Calculated properties

rutile GeO2 (P42/mnm), Ir on Ge's site, charge -1, atom: Ge with 6 O at 1.84 to 1.93 Å, 2.9 Å from the defect / r²SCAN ΔSCF (remark: such values missed their lab check) / E_B(Ge 2p) − E_B(Ge 2p, perfect crystal) -0.63 eV / initial-state term of ΔE_B(Ge 2p) (defective minus perfect crystal) -0.57 eV / core-hole screening component of the germanium 2p XPS chemical shift vs. the defect-free crystal -0.06 eV
commensurately grown Si0.5Ge0.5 on the (001) surface of silicon, Ge atom (bonded to 4 Si at 2.39 to 2.40 Å; 3.9 Å from the defect's centre; 0.7 Å into the Si0.5Ge0.5 from the interface) at a Si vacancy (charge 0; 3.5 Å into the Si0.5Ge0.5 from the interface) in a stack / r²SCAN ΔSCF on HSE06 geometries (remark: atoms' shifts narrowly missed their lab check; one small model of the interface) / XPS binding-energy shift of Ge 2p from the same atom's defect-free value -0.12 eV
SiO2/Si0.75Ge0.25(001) stack with the Si0.75Ge0.25 coherently strained to silicon, Ge atom (bonded to 3 Si at 2.39 to 2.47 Å; 2.0 Å from the defect's centre; 6.6 Å into the Si0.75Ge0.25 from the interface) at a Ge vacancy (charge -1; spin moment 1 μB; 7.7 Å into the Si0.75Ge0.25 from the interface) in a stack / PBEsol ΔSCF on HSE06 geometries (remark: atoms' shifts narrowly missed their lab check; one small model of the interface; the alloy is an ordered stand-in; the mean of any spin-split line) / Ge 2p core-level shift relative to the mean binding energy inside defect-free Si0.75Ge0.25 -0.68 eV
zinc-blende Si0.5Ge0.5, Pd atom occupying a Si lattice site (PdSi), an ordered alloy, charge -2, atom: Ge with 3 Si at 2.35 to 2.40 Å and 1 Pd at 2.39 Å, 2.4 Å from the defect / PBEsol ΔSCF on r²SCAN geometries (remark: such values missed their lab check; the ground state's spin is unsure; one k-point can split like atoms by about 0.3 eV) / E_B(Ge 2p) − E_B(Ge 2p, perfect crystal) -1.14 eV
bixbyite yttrium sesquioxide, Ge atom occupying an Y lattice site complexed with a Hf atom occupying an Y lattice site (GeY–HfY), charge -2, on the Y site with 6 O at 2.28 Å and the Y site with 6 O at 2.25 to 2.33 Å, atom: Ge with 2 O at 2.00 to 2.04 Å, part of the defect / r²SCAN ΔSCF (remark: such values missed their lab check) / Ge 2p core-level shift with respect to Ge_Y in the +1 charge state -3.92 eV / initial-state contribution to the Ge 2p core-level shift relative to substitutional Ge on the Y site in charge state +1 -3.21 eV / final-state screening term in ΔE_B(Ge 2p) relative to Ge_Y(q = +1) -0.71 eV
GeO2 on Ge(001) (model 2), Ge atom (bonded to 5 O at 1.78 to 1.88 Å; 1.9 Å from the defect's centre; 5.0 Å into the amorphous GeO2 from the interface) at an O dangling bond (backed by one Ge) (charge -1; 4.4 Å into the amorphous GeO2 from the interface) in a stack / PBEsol ΔSCF on HSE06 geometries (remark: atoms' shifts narrowly missed their lab check; one small model of the interface; includes this model's interface dipole) / germanium 2p core-electron binding energy relative to its average inside the Ge with the defect absent 0.92 eV / Ge 2p initial-state shift with respect to the average binding energy in the interior of the germanium without the defect -0.95 eV / Ge 2p final-state shift, referenced to the mean peak position in the interior of the pristine Ge 1.87 eV
HfO2/SiO2 on strained Si0.5Ge0.5(001) lattice-matched in plane to Si, Ge atom (bonded to 3 Si at 2.37 to 2.40 Å and 1 Ge at 2.40 Å; 6.1 Å from the defect's centre; 7.4 Å into the Si0.5Ge0.5 from the Si0.5Ge0.5/SiO2 interface at the channel's upper face) at interstitial H (charge -1; 7.2 Å into the Si0.5Ge0.5 from the Si0.5Ge0.5/SiO2 interface at the channel's upper face) in a stack / r²SCAN ΔSCF on HSE06 geometries (remark: atoms' shifts narrowly missed their lab check; one small model of the interface; the alloy is an ordered stand-in) / Ge 2p core-level shift relative to the mean binding energy inside defect-free Si0.5Ge0.5 -0.18 eV
beta-gallium sesquioxide, Ge atom occupying a Ga lattice site complexed with a Mg atom occupying a Ga lattice site (GeGa–MgGa), charge 0, on the Ga site with 4 O at 1.84 to 1.87 Å and the Ga site with 6 O at 1.94 to 2.07 Å, atom: Ge with 4 O at 1.74 to 1.79 Å, part of the defect / PBEsol ΔSCF on r²SCAN geometries (remark: such values missed their lab check) / Ge 2p core-level shift with respect to Ge_Ga in the +1 charge state -0.41 eV
diamond-cubic germanium (Fd-3m), substitutional Ga atom complexed with a substitutional S atom (GaGe–SGe), at the measured lattice, charge +1, atom: Ge with 3 Ge at 2.45 to 2.47 Å and 1 S at 2.49 Å, 2.5 Å from the defect / HSE06 ΔSCF on r²SCAN geometries (remark: such values missed their lab check; one k-point can split like atoms by about 0.3 eV) / E_B(Ge 2p) − E_B(Ge 2p, perfect crystal) 0.94 eV